r2SCAN+SOC predicts that a (001) slab of Pt8 Sn1 (space group No. 139) (4.0 Å thin film) has an average DOS within approximately ±0.2 eV of the Fermi level of 1.150 states/eV per atom. optB88-vdW predicts that the (110) surface of TiIrZn2 (space group F-43m) (12.9 Å film) (remark: doubtful: the cells may differ in a second way, such as a distortion that only some of them made, so their differences needn't come from the stated change) has a work function of 4.56 eV. WC predicts that the (100) surface of CoNi2Cu (space group I4/mmm) (3.5 Å film) has a net magnetic moment μ of 0.78 μB per atom. DFT (LDA) gives Co substituting for Pd in Pt6PdAl (space group P4/mmm) (1 in 4) an average DOS within approximately ±0.4 eV of the Fermi level of 0.989 states/eV per atom, a near-EF spin polarization of -9.23 %, a total spin moment ms of the cell of 2.755 μ_B and a largest on-site spin moment of 1.977 μ_B. DFT (r2SCAN) predicts that a (111) film of Fr2WBr6 (about 12 Å thick (on the ordered crystal's own axes), with I for the outermost Br) has a work function of 4.18 eV. DFT (r2SCAN) gives Pd1 Pt2 Sr4 (space group No. 166) a formation enthalpy of -0.72 eV per atom. DFT (LDA) gives a (100) slab of Mg1 Rb1 Sb1 (space group No. 129) (7.3 Å thin film) an E_vac − E_CBM of 3.16 eV. DFT (r2SCAN) gives B15 Ga3 O2 P16 (space group No. 8) (pair in the middle configuration) a minimum O–O separation of 4.969 Å. M06-HF gives As1 O8 Sb1 Sc2 (space group No. 2) a median photon energy hν for optical transitions of 18.93 eV. r2SCAN+SOC predicts that a (10-11) slab of Pt2 Rh1 Sn4 (space group No. 166) (3.6 Å thin film) (remark: doubtful: it includes the strain energy of another functional's geometry) has a surface formation energy of 0.88 J/m^2. r2SCAN+SOC gives the (100) surface of SrCu2SiS4 (space group I-42m) (9.2 Å film) (remark: doubtful: it includes the strain energy of another functional's geometry) a surface formation energy of 0.44 J/m^2. DFT (r2SCAN) predicts that B1 Ba8 O15 (space group No. 8) has a unit-cell parameter a of 10.98 Å, a cell parameter along the b axis of 10.97 Å and a unit cell dimension c of 8.730 Å. hybrid DFT (HSE06) gives a neutral Sc interstitial in Sc4BiSb2 (space group I-42d) (28-atom cell, from the pure elements) (remark: doubtful: it includes the strain energy of another functional's geometry) an E_f of 2.97 eV. WC gives Ag4 Pd3 (space group No. 71) a volume per atom of 15.8 Å³/atom. DFT-PBEsol gives Sb_Bi (next to 6 Hf) in Bi2 Hf3 P2 Zr1 (space group No. 156) (dopant: Sb, 12.5%) an average DOS within approximately ±0.4 eV of the Fermi level of 0.313 states/eV per atom. SCAN+rVV10 predicts that As_Mo in scheelite-type strontium molybdate (1-in-4 replacement) (remark: doubtful: it includes the strain energy of another functional's geometry) has an energy of substitution of 5.31 eV. hybrid DFT (HSE06) predicts that LiBa2CuP2 (space group P-6m2) has a formation enthalpy of -0.95 eV per atom. DFT-PBEsol predicts that N_O (4-fold site) in O8 Si1 Zr3 (space group No. 121) (1-in-32 replacement) has a total spin moment ms of the cell of 1 μ_B and a largest on-site spin moment of 0.482 μ_B. DFT (r2SCAN) gives Au3CuGa2 (space group Pmmn) a formation enthalpy of -0.12 eV per atom. N12 gives a (11-20) slab of Al1 Cd1 S1 Sb1 (space group No. 160) (10.6 Å thin film) an ionization energy of 4.85 eV. DFT (LDA) gives GeO (germanium(II) oxide) (space group No. 44) an electron effective mass m* of 0.82 mₑ. DFT (r2SCAN) gives a (110) slab of Sc3 Zr1 (space group No. 123) (9.0 Å thin film) an average DOS within approximately ±0.2 eV of the Fermi level of 1.818 states/eV per atom. DFT (r2SCAN) predicts that Ca_Pd in L12 Pd3Sn (space group No. 221) (1-in-24 replacement) has a unit-cell parameter a of 4.032 Å, a ⟨d⟩ from the doped site to its 12 NNs of 2.914 Å and a relative change in mean atomic volume of 2.213 %. DFT (r2SCAN) gives VP4 (space group C2/c) an average DOS within approximately ±0.2 eV of the Fermi level of 0.454 states/eV per atom.